DFT results

Task: estimate the HSE06 result for Mn substituting for Ti in cubic SrTiO3 in Pm-3m (1 in 8) (remark: doubtful: it includes the strain energy of another functional's geometry).
Answer: ΔE_sub 5.05 eV

Task: estimate the r2SCAN result for an Au-for-Al substitution in Nb2AlC MAX phase in P6_3/mmc (1 in 8) (remark: doubtful).
Answer: ΔE_sub 0.81 eV

Task: estimate the vdW-DF2 result for a Sn-for-As substitution (site 4 of 4) in In2GaPAs2 in Pm (1 in 8) (remark: doubtful: it includes the strain energy of another functional's geometry).
Answer: ΔE_sub 1.15 eV

Q: What does PBEsol give for Zn substituting for Au in Au3Cu in Pm-3m (1 in 24)?
A: The ΔE_sub is -0.43 eV.

Q: What does PET-MAD-S 1.6 (machine-learned potential) give for In substituting for Sn (next to 1 Ge, 1 Si and 2 Sn) in Sn3Ge3Si2 in Pm (1 in 12)?
A: The ΔE_sub is 0.16 eV.

Q: What does r2SCAN give for a Hg-for-Zn substitution (site 3 of 3) in Ba4PdZn3 in Pmm2 (1 in 12)?
A: The ΔE_sub is -0.74 eV.

Q: What does HSE06 give for Si substituting for C (next to 6 Nb) in TaNb2MoC2 in P3m1 (1 in 8)?
A: The ΔE_sub is 3.88 eV.

Task: estimate the OFR2 result for a Ni-for-Co substitution in CoPdP in P4/nmm (1 in 8) (remark: doubtful: it includes the strain energy of another functional's geometry).
Answer: ΔE_sub 0.38 eV

Task: estimate the r2SCAN result for a Na-for-Mg substitution (site 3 of 3) in Mg5P8 in C2/m (1 in 20).
Answer: ΔE_sub 1.29 eV

Q: What does r²SCAN+rVV10 give for a La-for-Ca substitution in CaMnF6 in P312 (1 in 6)?
A: The ΔE_sub is -1.39 eV.

Q: What does PET-OMAD-S (machine-learned potential) give for a Cl-for-C substitution in Nb2CN in P-6m2 (1 in 8)?
A: The ΔE_sub is 2.60 eV.

Task: estimate the PET-MAD-S 1.6+D3(BJ) (machine-learned potential) result for a B-for-Ge substitution in copper cadmium germanium sulfide in I-42m (1 in 4).
Answer: ΔE_sub 0.24 eV

Q: What does r2SCAN give for a Te-for-I substitution (next to 3 Cs, 1 In and 2 Rb) in Cs2RbInI4 in P2/m (1 in 16)?
A: The ΔE_sub is 1.91 eV.

Q: What does BEEF-vdW give for a La-for-Y substitution in MgYCu2 in Fm-3m (1 in 8) (remark: doubtful: it includes the strain energy of another functional's geometry)?
A: The ΔE_sub is 0.19 eV.

Q: What does r2SCAN give for a Sc-for-Nb substitution (site 1 of 5) in TiNb10 in C2/m (1 in 30)?
A: The ΔE_sub is 0.52 eV.

Q: What does r2SCAN give for In substituting for Ga in GaAl3N2P2 in P3m1 (1 in 4)?
A: The ΔE_sub is 0.41 eV.

Q: What does LDA give for a Cl-for-S substitution (site 2 of 4) in ZrSn3S6Te2 in Cm (1 in 12)?
A: The ΔE_sub is -0.74 eV.

Task: estimate the PET-OMat-S (machine-learned potential) result for a Zr-for-Ca substitution in BaSrCa2Pt in P2/m (1 in 12).
Answer: ΔE_sub 1.33 eV

Task: estimate the OFR2 result for Zr substituting for Ir in A15 Ti3Ir in Pm-3n (1 in 8) (remark: doubtful: it includes the strain energy of another functional's geometry).
Answer: ΔE_sub 3.32 eV

Task: estimate the PET-OMat-S (machine-learned potential) result for a Ca-for-Mg substitution in SrMg2Rh in Cmcm (1 in 16).
Answer: ΔE_sub 0.32 eV

Q: What does r²SCAN+SOC give for a Bi-for-As substitution (site 2 of 2) in Sc5As4Se in C2/m (1 in 12) (remark: doubtful: it includes the strain energy of another functional's geometry)?
A: The ΔE_sub is 2.11 eV.

Q: What does HSE06 give for Re substituting for Pd in Pd3In in Pm-3m (1 in 24) (remark: doubtful)?
A: The ΔE_sub is 2.55 eV.

Task: estimate the MACE-MPA-0 (machine-learned potential) result for Bi substituting for Ge in YAlGeO5 in Pbam (1 in 4).
Answer: ΔE_sub 3.79 eV

Q: What does rVV10 give for a Fe-for-Mo substitution (site 2 of 2) in ZrWMo2S8 in P3m1 (1 in 8)?
A: The ΔE_sub is 2.68 eV.